DFT results

- GaP on Si(001) with Ge incorporated on Si sites at the interface, 1.69×10¹⁴ cm⁻²: HSE06 hybrid DFT relative energy when substituting for Si in the bulk-like region of Si (main interface site = 0) 0.03 eV, site energy when replacing a host atom in the third silicon atomic layer, with the main interface site taken as zero 0.04 eV, ΔE (substituting for Si in Si atomic layer 2, relative to the main interface site) 0.00 eV
- P substituting for Si at the TiN(001)/Si(001) interface, 1.35×10¹⁴ cm⁻²: HSE06 hybrid DFT (remark: an idealized interface; the same calculation in r2SCAN failed its lab check) relative energy when substituting for Si in the bulk-like region of Si (main interface site = 0) 1.54 eV, site energy when replacing a host atom in the third silicon atomic layer, with the main interface site taken as zero 0.78 eV, energy on the substitutional site in the first atomic layer of Si relative to the main interface site 0.00 eV
- Sb-for-Ge/Si substitution at the NiSi₀.₅Ge₀.₅(10-1)/Si₀.₅Ge₀.₅(111) heterointerface, 1.88×10¹⁴ cm⁻²: HSE06 hybrid DFT (remark: a nearly equal site gives another shift; an idealized interface; the same calculation in r2SCAN failed its lab check) energy at the Ge site in bulk Si₀.₅Ge₀.₅ relative to the main interface site 1.05 eV, energy on the Ge site in the third Si₀.₅Ge₀.₅ atomic layer relative to the main interface site 0.74 eV, E(Si site, 1st atomic layer of NiSi₀.₅Ge₀.₅) − E(main interface site) 0.01 eV, E(Ge site, 1st atomic layer of NiSi₀.₅Ge₀.₅) − E(main interface site) 0.00 eV, energy at the Ge site in bulk NiSi₀.₅Ge₀.₅ relative to the main interface site 0.48 eV
- oxygen on an interstitial interface site of an Er₃Si₅(0001) film on Si(111), 1.3×10¹⁴ cm⁻²: HSE06 hybrid DFT (remark: another sort of site lies lower; an idealized interface; the same calculation in r2SCAN failed its lab check) ΔE (interstitial in Si bulk minus main interface site) 1.61 eV, energy change on moving from the main interface site to an interstitial site in the interface 0.00 eV, ΔE (main interface site → interstitial site in bulk Er₃Si₅) 1.07 eV
- H as an interstitial at the interface of Ge on Si(110), 1.59×10¹⁴ per cm²: r2SCAN meta-GGA ΔE (interstitial in Si bulk minus main interface site) -0.05 eV, energy change on moving from the main interface site to an interstitial site in the interface 0.00 eV, ΔE (interstitial in Ge bulk minus main interface site) 0.03 eV
- Cl as an interstitial at the interface of Al0.25Ga0.75As on GaAs(001), 1.56×10¹⁴ per cm²: HSE06 hybrid DFT ΔE (main interface site → interstitial site in bulk GaAs) 0.26 eV, energy change on moving from the main interface site to an interstitial site in the interface 0.00 eV, ΔE (main interface site → interstitial site in bulk Al₀.₂₅Ga₀.₇₅As) 0.04 eV
- interfacial carbon impurity on silicon lattice sites, epitaxial NiSi₂(111) on Si(111), type B, 1.95×10¹⁴ cm⁻²: HSE06 hybrid DFT (remark: another sort of site lies lower; a lone dopant may differ; an idealized interface; the same calculation in r2SCAN failed its lab check) relative energy when substituting for Si in the bulk-like region of Si (main interface site = 0) 0.00 eV, site energy when replacing a host atom in the third silicon atomic layer, with the main interface site taken as zero 0.04 eV, ΔE (substituting for Si in Si atomic layer 2, relative to the main interface site) 0.02 eV, energy on the substitutional site in the first atomic layer of Si relative to the main interface site 0.00 eV, energy at the Si site in bulk NiSi₂ relative to the main interface site 2.19 eV
- substitutional Zn on Ge or Si sites at the Ge/Si(110) interface, 1.59×10¹⁴ cm⁻²: r2SCAN meta-GGA ΔE (substituting for Ge in Ge atomic layer 2, relative to the main interface site) 0.00 eV, relative energy when substituting for Ge in the bulk-like region of Ge (main interface site = 0) -0.11 eV
- As in place of Si at the interface of SiO2 on Si(001), model with a dimer, 1.69×10¹⁴ per cm²: r2SCAN meta-GGA (remark: energies inside the oxide are probably several eV too high; an idealized interface; this method failed its lab check) relative energy when substituting for Si in the bulk-like region of Si (main interface site = 0) 0.10 eV, energy at the substitutional site in the sixth Si atomic layer relative to the main interface site 0.14 eV, site energy when replacing a host atom in the third silicon atomic layer, with the main interface site taken as zero 0.14 eV, ΔE (substituting for Si in Si atomic layer 2, relative to the main interface site) 0.00 eV, energy on the substitutional site in the first atomic layer of Si relative to the main interface site 1.49 eV, energy at the Si site in bulk SiO₂ relative to the main interface site 6.49 eV
- P_As at the TiN(001)/In₀.₅Ga₀.₅As(001) interface, 1.44×10¹⁴ cm⁻²: r2SCAN meta-GGA (remark: an idealized interface; this method failed its lab check on Si and Ge) energy at the As site in bulk In₀.₅Ga₀.₅As relative to the main interface site 0.10 eV, E(As site, 7th In₀.₅Ga₀.₅As atomic layer) − E(main interface site) 0.08 eV, energy on the As site in the third In₀.₅Ga₀.₅As atomic layer relative to the main interface site 0.00 eV, E(As site, 1st atomic layer of In₀.₅Ga₀.₅As) − E(main interface site) 0.24 eV
- In in place of Si at the interface of NiSi(001) on Si(001), 1.12×10¹⁴ per cm²: r2SCAN meta-GGA (remark: the contact is strongly strained; an idealized interface; this method failed its lab check) energy at the Si site in bulk NiSi relative to the main interface site 1.00 eV
- chlorine interstitial at the Ti₅Si₃(0001)/Si₀.₅Ge₀.₅(111) interface, 1.88×10¹⁴ cm⁻²: HSE06 hybrid DFT (remark: the contact is strongly strained; a lone dopant may differ; an idealized interface; the same calculation in r2SCAN failed its lab check) ΔE (main interface site → interstitial site in bulk Si₀.₅Ge₀.₅) 2.15 eV, energy change on moving from the main interface site to an interstitial site in the interface 0.00 eV, ΔE (main interface site → interstitial site in bulk Ti₅Si₃) -1.89 eV
- Fe_Ga at the Pt(110)/β-Ga₂O₃(100) interface, 1.89×10¹⁴ cm⁻²: r2SCAN meta-GGA (remark: a nearly equal site gives another shift; an idealized interface; this method failed its lab check on Si and Ge) E_bulk − E_interface for a substitutional dopant on the Ga site of β-Ga₂O₃, with E_interface taken at the main interface site 0.33 eV, energy relative to the main interface site for substitution of Ga in the 6th atomic layer of β-Ga₂O₃ 0.34 eV, relative energy of the impurity on the Ga site in the fourth β-Ga₂O₃ atomic layer, referenced to the main interface site 0.47 eV, defect energy difference from the main interface site, Ga-substitutional in layer 1 of β-phase Ga₂O₃ 0.00 eV
- Sb substituting for Ge at the NiGe(001)/Ge(001) interface, 1.03×10¹⁴ cm⁻²: HSE06 hybrid DFT (remark: the contact is strongly strained; an idealized interface; the same calculation in r2SCAN failed its lab check) relative energy when substituting for Ge in the bulk-like region of Ge (main interface site = 0) 1.16 eV, site energy when replacing a host atom in the third germanium atomic layer, with the main interface site taken as zero 0.38 eV, energy on the substitutional site in the first atomic layer of Ge relative to the main interface site -0.01 eV, energy on the Ge site in the third NiGe atomic layer relative to the main interface site 0.00 eV, energy at the Ge site in bulk NiGe relative to the main interface site 0.67 eV
- Pt(001)/GaAs(001) interface with S on the As site, 1.56×10¹⁴ cm⁻²: HSE06 hybrid DFT (remark: an idealized interface; the same calculation in r2SCAN failed its lab check on Si and Ge) energy at the As site in bulk GaAs relative to the main interface site 1.27 eV, energy on the As site in the fourth atomic layer of GaAs relative to the main interface site 0.34 eV, substitutional impurity energy on the arsenic site in the second atomic plane of GaAs, referenced to the principal interface site 0.00 eV
- Te substituting for Ge at the NiGe(001)/Ge(001) interface, 1.03×10¹⁴ cm⁻²: r2SCAN meta-GGA (remark: the contact is strongly strained; an idealized interface; this method failed its lab check) relative energy when substituting for Ge in the bulk-like region of Ge (main interface site = 0) 2.45 eV, energy at the substitutional site in the seventh Ge atomic layer relative to the main interface site 2.07 eV, site energy when replacing a host atom in the third germanium atomic layer, with the main interface site taken as zero 0.80 eV, ΔE (substituting for Ge in Ge atomic layer 2, relative to the main interface site) 0.32 eV, energy on the substitutional site in the first atomic layer of Ge relative to the main interface site 0.14 eV, energy on the Ge site in the third NiGe atomic layer relative to the main interface site 0.00 eV
- substitutional In at the SiO₂/Si(111) interface, Si site, graded interface model, 1.95×10¹⁴ cm⁻²: HSE06 hybrid DFT (remark: energies inside the insulator are largely the cost of charging the slab; an idealized interface; this method failed its lab check) relative energy when substituting for Si in the bulk-like region of Si (main interface site = 0) 0.08 eV, site energy when replacing a host atom in the third silicon atomic layer, with the main interface site taken as zero 0.00 eV
- Ga-for-Ge/Si substitution at the NiSi₀.₅Ge₀.₅(10-1)/Si₀.₅Ge₀.₅(111) heterointerface, 1.88×10¹⁴ cm⁻²: HSE06 hybrid DFT (remark: an idealized interface; the same calculation in r2SCAN failed its lab check) energy at the Si site in bulk Si₀.₅Ge₀.₅ relative to the main interface site 1.12 eV, energy on the Si site in the third Si₀.₅Ge₀.₅ atomic layer relative to the main interface site 0.94 eV, E(Si site, 1st atomic layer of NiSi₀.₅Ge₀.₅) − E(main interface site) 0.00 eV, substitutional impurity energy on the germanium site in the second atomic plane of NiSi₀.₅Ge₀.₅, referenced to the principal interface site 0.15 eV, energy at the Ge site in bulk NiSi₀.₅Ge₀.₅ relative to the main interface site 0.28 eV
- Se incorporated on the N sublattice at the Al₀.₂₅Ga₀.₇₅N-on-GaN(0001) interface, 2.85×10¹⁴ cm⁻²: HSE06 hybrid DFT energy at the N site in bulk GaN relative to the main interface site 0.01 eV, energy on the N site in the fourth atomic layer of GaN relative to the main interface site 0.00 eV, substitutional impurity energy on the nitrogen site in the second atomic plane of GaN, referenced to the principal interface site 0.02 eV, energy at the N site in bulk Al₀.₂₅Ga₀.₇₅N relative to the main interface site 0.14 eV
- Er₃Si₅(11-21)/Si(001) interface with Ga substituted for Si, 1.69×10¹⁴ cm⁻²: HSE06 hybrid DFT (remark: an idealized interface; the same calculation in r2SCAN failed its lab check) relative energy when substituting for Si in the bulk-like region of Si (main interface site = 0) 1.36 eV, site energy when replacing a host atom in the third silicon atomic layer, with the main interface site taken as zero 0.99 eV, energy on the Si site in the third Er₃Si₅ atomic layer relative to the main interface site 0.00 eV, energy change on moving from the main interface site to an interstitial site in the interface 0.03 eV, energy at the Si site in bulk Er₃Si₅ relative to the main interface site 0.18 eV
- Si in place of Ga at the interface of Pt(110) on β-Ga2O3(100), 1.89×10¹⁴ per cm²: r2SCAN meta-GGA (remark: a lone dopant may differ; an idealized interface; this method failed its lab check on Si and Ge) E_bulk − E_interface for a substitutional dopant on the Ga site of β-Ga₂O₃, with E_interface taken at the main interface site 0.95 eV, energy relative to the main interface site for substitution of Ga in the 6th atomic layer of β-Ga₂O₃ 1.54 eV, relative energy of the impurity on the Ga site in the fourth β-Ga₂O₃ atomic layer, referenced to the main interface site 0.33 eV, energy change on moving the impurity from the main interface site to a substitutional Ga site in the second atomic plane of β-Ga₂O₃ 0.00 eV, defect energy difference from the main interface site, Ga-substitutional in layer 1 of β-phase Ga₂O₃ 1.07 eV
- Al in place of Si at the interface of WSi2(110) on Si(001), 1.12×10¹⁴ per cm²: HSE06 hybrid DFT (remark: an idealized interface; the same calculation in r2SCAN failed its lab check) relative energy when substituting for Si in the bulk-like region of Si (main interface site = 0) 1.60 eV, site energy when replacing a host atom in the third silicon atomic layer, with the main interface site taken as zero 0.93 eV, substitutional impurity energy on the silicon site in the second atomic plane of WSi₂, referenced to the principal interface site 0.00 eV, energy at the Si site in bulk WSi₂ relative to the main interface site 0.46 eV
- Ga substituting for Si at the Pt₂Si(001)/Si(001) interface, 1.69×10¹⁴ cm⁻²: HSE06 hybrid DFT (remark: another sort of site lies lower; the contact is strongly strained; an idealized interface; the same calculation in r2SCAN failed its lab check) relative energy when substituting for Si in the bulk-like region of Si (main interface site = 0) 0.94 eV, site energy when replacing a host atom in the third silicon atomic layer, with the main interface site taken as zero 0.43 eV, energy on the substitutional site in the first atomic layer of Si relative to the main interface site 0.25 eV, E(Si site, 1st atomic layer of Pt₂Si) − E(main interface site) 0.00 eV, energy at the Si site in bulk Pt₂Si relative to the main interface site 0.60 eV
- hydrogen on an interstitial interface site of a NiSi(212) film on Si(001), 1.69×10¹⁴ cm⁻²: HSE06 hybrid DFT (remark: a nearly equal site gives another shift; the contact is strongly strained; an idealized interface; the same calculation in r2SCAN failed its lab check) ΔE (interstitial in Si bulk minus main interface site) 1.62 eV, energy change on moving from the main interface site to an interstitial site in the interface 0.00 eV, ΔE (main interface site → interstitial site in bulk NiSi) 0.78 eV